Simulation summary

sarcopside-type Ni3(PO4)2 in P21/c was studied in Boltzmann equation in r²SCAN+U (remark: without scattering by spins), where its ratio of the best direction's lattice thermal conductivity to the worst's at 300 K by the Boltzmann equation in r2SCAN+U equals 1.67, its lattice thermal conductivity in its worst direction at 300 K by the Boltzmann equation in r2SCAN+U equals 6.15 W/(m K) and its mean lattice thermal conductivity in r2SCAN+U at 300 K equals 8.50 W/(m K).
Bi₃LaNi₄O₁₂ in P1, No. 1 was studied in Boltzmann equation in r²SCAN+U (remark: without scattering by spins), where its ratio of the best direction's lattice thermal conductivity to the worst's at 300 K by the Boltzmann equation in r2SCAN+U equals 1.30, its lattice thermal conductivity in r2SCAN+U at 300 K in the worst direction equals 1.77 W/(m K) and its mean lattice thermal conductivity at 300 K by the Boltzmann equation in r2SCAN+U equals 2.00 W/(m K).
Ca₂Mn₃O₈ in C2/m, No. 12 was studied in Boltzmann equation in r²SCAN+U (remark: without scattering by spins), where its ratio of the best direction's lattice thermal conductivity to the worst's at 300 K by the Boltzmann equation in r2SCAN+U equals 1.70, its lattice thermal conductivity in its worst direction at 300 K by the Boltzmann equation in r2SCAN+U equals 12.48 W/(m K) and its mean lattice thermal conductivity in r2SCAN+U at 300 K equals 17.5 W/(m K).
Within Boltzmann equation in r²SCAN+U, MgMo₂O₄ in Fd3̄m, No. 227 (remark: without scattering by spins) is found to have a ratio of the best direction's lattice thermal conductivity to the worst's at 300 K by the Boltzmann equation in r2SCAN+U of 1.00, a lattice thermal conductivity in its worst direction at 300 K by the Boltzmann equation in r2SCAN+U of 30.70 W/(m K), a mean lattice thermal conductivity at 300 K by the Boltzmann equation in r2SCAN+U of 30.70 W/(m K) and a mean lattice thermal conductivity in r2SCAN+U at 300 K in grains of 50 nm of 9.3 W/(m K).